First-principles data

Calculations on Ba2Cu2AsSbF2 [P4mm] with MGGAC yield a density of states within about 0.2 eV of the Fermi energy of 0.336 states/eV per atom.
Calculations on CdGa2HfO6 [P-6m2] with DFT-LDA yield a density of states within about 0.2 eV of the Fermi energy of 0.106 states/eV per atom.
Calculations on Au2AgIn2Sn [R3m] (-3.6% biaxial strain parallel to (0001)) with HSE06 hybrid DFT yield a density of states within about 0.2 eV of the Fermi energy of 0.276 states/eV per atom.
With DFT-LDA, we obtain for HfTaGaC [P-3m1] a density of states within about 0.2 eV of the Fermi energy of 0.282 states/eV per atom.
Calculations on W (uniaxial ε_[110] = -1.5%, ε⊥ = 0) with DFT (PBEsol) yield a density of states within about 0.2 eV of the Fermi energy of 0.459 states/eV per atom, an average vF of 8.169 10⁵ m/s, a strain energy Es of 6.499 meV atom⁻¹ and a uniaxial stress σ (positive in tension) of -8.471 GPa.
With DFT (PBEsol), we obtain for LaHg2Zn [Fm-3m] (remark: doubtful) a density of states within about 0.2 eV of the Fermi energy of 0.375 states/eV per atom and an average vF of 9.555 10⁵ m/s.
Calculations on Zr3IrCoNiAl3 [P-6] with HSE06 hybrid DFT yield a density of states within about 0.2 eV of the Fermi energy of 0.319 states/eV per atom.
Calculations on BaSrAu3 [Amm2] (at 4 GPa) with SCAN yield a density of states within about 0.2 eV of the Fermi energy of 0.410 states/eV per atom.
Calculations on Ti3Pt [Cmcm] with HSE06 hybrid DFT (remark: doubtful: it relaxed to a cell whose proportions differ from the given one's by over 8%) yield a density of states within about 0.2 eV of the Fermi energy of 0.630 states/eV per atom, an arithmetic mean of the Voigt and Reuss shear moduli of 34.81 GPa, an isotropic Young's modulus in the Voigt–Reuss–Hill (VRH) scheme of 96.84 GPa, a νH of 0.391, a longitudinal acoustic velocity (polycrystalline average) of 4.815 km/s and a shear sound speed (polycrystalline) of 2.038 km/s.
With r2SCAN meta-GGA, we obtain for Rh3NiGa2 [P-3m1] ([1-100] axis strained uniaxially by -3%) a density of states within about 0.2 eV of the Fermi energy of 0.465 states/eV per atom, a spin polarization around the Fermi energy of -50.91 %, a highest spin moment of any atom of 0.978 μB, a strain energy Es of 9.249 meV atom⁻¹ and a uniaxial stress σ (positive in tension) of -7.484 GPa.
With DFT-LDA, we obtain for In3AuSb4 [P4/mmm] a density of states within about 0.2 eV of the Fermi energy of 0.531 states/eV per atom.
Calculations on GdNiO2 [P4/mmm] with DFT-LDA yield a density of states within about 0.2 eV of the Fermi energy of 0.434 states/eV per atom, an average vF of 3.551 10⁵ m/s, a spin polarization around the Fermi energy of -28.33 % and a highest spin moment of any atom of 6.809 μB.
Calculations on Co3IrN [Pm-3m] with r2SCAN meta-GGA yield a density of states within about 0.2 eV of the Fermi energy of 0.939 states/eV per atom, a spin polarization around the Fermi energy of -78.57 % and a highest spin moment of any atom of 1.791 μB.
With r²SCAN-L, we obtain for NiCu [Pm-3m] a density of states within about 0.2 eV of the Fermi energy of 1.618 states/eV per atom, an average vF of 1.822 10⁵ m/s, a spin polarization around the Fermi energy of -51.52 % and a highest spin moment of any atom of 0.195 μB.
Calculations on L1₁-ordered PtCu (-0.8% biaxial strain parallel to (10-10)) with OFR2 yield a density of states within about 0.2 eV of the Fermi energy of 0.435 states/eV per atom, an average vF of 7.242 10⁵ m/s, a strain energy Es of 2.036 meV atom⁻¹ and an average of the two in-plane principal stresses (tension taken as positive) of -3.042 GPa.
Calculations on HfNbPtS6 [P3m1] (-1.5% biaxial strain in the (0001) plane) with r²SCAN+D3(BJ) yield a density of states within about 0.2 eV of the Fermi energy of 0.251 states/eV per atom, a strain energy Es of 5.993 meV atom⁻¹ and an average of the two in-plane principal stresses (tension taken as positive) of -3.152 GPa.
Calculations on B4NP2Sb [P3m1] with DFT-LDA yield a density of states within about 0.2 eV of the Fermi energy of 0.121 states/eV per atom.
Calculations on Zr8V [I4/mmm] (-3% biaxial strain in the (001) plane) with r2SCAN meta-GGA yield a density of states within about 0.2 eV of the Fermi energy of 1.710 states/eV per atom and an average of the two in-plane principal stresses (tension taken as positive) of -0.452 GPa.
Calculations on SrAu5 [P6/mmm] with PBEsol+SOC (remark: doubtful) yield a density of states within about 0.2 eV of the Fermi energy of 0.382 states/eV per atom.
With DFT-LDA, we obtain for VReFe4 [F-43m] (-1% biaxial strain parallel to (001)) a density of states within about 0.2 eV of the Fermi energy of 1.302 states/eV per atom, a spin polarization around the Fermi energy of 25.89 %, a highest spin moment of any atom of 0.801 μB, an E_MAE (easy axis > 0) of -0.008 meV atom⁻¹, a uniaxial magnetocrystalline anisotropy constant Ku (positive for easy axis) of -0.118 MJ/m³ and an orbital moment m_orb of the most strongly magnetic element of 0.021 μB.
With DFT (PBEsol), we obtain for NaAuTe2 [C2/m] a density of states within about 0.2 eV of the Fermi energy of 0.184 states/eV per atom and an average vF of 8.374 10⁵ m/s.
Calculations on YC2 [C2/m] with HSE06 hybrid DFT yield a density of states within about 0.2 eV of the Fermi energy of 0.069 states/eV per atom.
With r²SCAN+SOC, we obtain for MgYRh2Sn2 [P-3m1] (lattice fixed to that of MgYRh2Ge2) a density of states within about 0.2 eV of the Fermi energy of 0.383 states/eV per atom.
Calculations on hexagonal close-packed Al (at 5 GPa) with DFT-LDA yield a density of states within about 0.2 eV of the Fermi energy of 0.406 states/eV per atom and an average vF of 14.53 10⁵ m/s.